DFT results

PET-OMat-S (machine-learned potential) gives Ti2Si3 (space group P-4c2) a shear modulus (Hill average) of 39.89 GPa, a Young's modulus (Hill average) of 106.8 GPa, an elastic constant C11 of 156.3 GPa, an elastic constant C12 of 118.2 GPa, an elastic constant C13 of 66.77 GPa and an elastic constant C33 of 177.0 GPa.

EAM (force field) gives TaCu3 (space group Pmmn) (remark: doubtful: it relaxed to a cell whose proportions differ from the given one's by over 8%) a shear modulus (Hill average) of 58.50 GPa, a Young's modulus (Hill average) of 156.2 GPa, a highest zone-centre vibration of the computed cell of 271.8 cm⁻¹, a Poisson's ratio (Hill average) of 0.335, a longitudinal speed of sound in a polycrystal of 4.390 km/s and a transverse speed of sound in a polycrystal of 2.187 km/s.

PET-OMAD-S (machine-learned potential) predicts that Cu3Hg4Pt (space group Pmmm) has a shear modulus (Hill average) of 23.34 GPa, a Young's modulus (Hill average) of 65.93 GPa, a Poisson's ratio (Hill average) of 0.412, a longitudinal speed of sound in a polycrystal of 3.198 km/s, a transverse speed of sound in a polycrystal of 1.236 km/s and an elastic Debye temperature of 165.1 K.

PET-OMat-S (machine-learned potential) predicts that Ga3CuZr2 (space group R-3m) has a shear modulus (Hill average) of 75.45 GPa, a Young's modulus (Hill average) of 185.9 GPa, an elastic constant C11 of 213.4 GPa, an elastic constant C12 of 61.19 GPa, an elastic constant C13 of 62.56 GPa and an elastic constant C33 of 242.1 GPa.

PET-OMat-S (machine-learned potential) gives MgCu2In2S5 (space group Cc) a shear modulus (Hill average) of 23.63 GPa, a Young's modulus (Hill average) of 62.91 GPa, a highest zone-centre vibration of the computed cell of 362.8 cm⁻¹, an energy relative to the Cm order of -0.991 meV/atom, a Poisson's ratio (Hill average) of 0.331 and a longitudinal speed of sound in a polycrystal of 4.785 km/s.

DFT-r2SCAN gives Ba2Cs2PAs (space group P4mm) a shear modulus (Hill average) of 5.46 GPa, a Young's modulus (Hill average) of 14.65 GPa, an elastic constant C11 of 27.86 GPa, an elastic constant C12 of 4.73 GPa and an elastic constant C13 of 11.75 GPa.

PET-OMat-S (machine-learned potential) predicts that CoV4Se8 (space group C2/m) has a shear modulus (Hill average) of 19.20 GPa, a Young's modulus (Hill average) of 50.78 GPa, a Poisson's ratio (Hill average) of 0.322, a longitudinal speed of sound in a polycrystal of 3.439 km/s, a transverse speed of sound in a polycrystal of 1.762 km/s and an elastic Debye temperature of 222.3 K.

SevenNet-l3i5 (machine-learned potential) predicts that ScGaCu2O4 (space group P-3m1) has a shear modulus (Hill average) of 47.21 GPa, a Young's modulus (Hill average) of 127.8 GPa, an elastic constant C11 of 191.4 GPa, an elastic constant C12 of 82.43 GPa, an elastic constant C13 of 106.7 GPa and an elastic constant C33 of 432.1 GPa.